Simulation summary

Crystal, Method, Result
hexagonal C(0001)/CuS(0001) interface, r2SCAN+rVV10, minimum interfacial distance 3.01 Å
Pd(100)/Ga4GeO8(20-1) interface, r2SCAN+rVV10, minimum interfacial distance 2.18 Å; interface dipole potential step ΔV -0.546 eV
NaI(100)/Si(111) interface, r2SCAN+rVV10, minimum interfacial distance 2.78 Å
P-6m2 MoP(10-10) on Pmn21 Cu2CdSiS4(110), r2SCAN+rVV10, minimum interfacial distance 2.24 Å; interface dipole potential step ΔV 0.770 eV
Ho(10-10)/Mg3BN3(10-10) interface, r2SCAN+rVV10, minimum interfacial distance 2.40 Å; interface dipole potential step ΔV 1.18 eV
I4/mmm Ba2ZrO4(001) on Pn-3m Cu2O(110), r2SCAN+rVV10, minimum interfacial distance 1.78 Å
Pt(110)/ZnGeP2(110) interface, r2SCAN+rVV10, minimum interfacial distance 2.21 Å; interface dipole potential step ΔV 0.710 eV
"CdCN2(01-12)/Si(100) interface, lattice match 2", r2SCAN+rVV10, minimum interfacial distance 1.76 Å; interface dipole potential step ΔV -0.650 eV
ScRh3(110)/AlInP2(100) [zincblende (110)] interface, r2SCAN+rVV10, minimum interfacial distance 2.17 Å; interface dipole potential step ΔV -0.718 eV
AgAlSe2(110)/Si(111) interface, r2SCAN+rVV10, minimum interfacial distance 2.33 Å
"Nb(110)/Al4CO4(110) interface, lattice match 2", r2SCAN+rVV10, minimum interfacial distance 2.11 Å; interface dipole potential step ΔV 0.406 eV
BaNbO3(100)/ZnRh2O4(100) interface, r2SCAN+rVV10, minimum interfacial distance 1.89 Å; interface dipole potential step ΔV -1.91 eV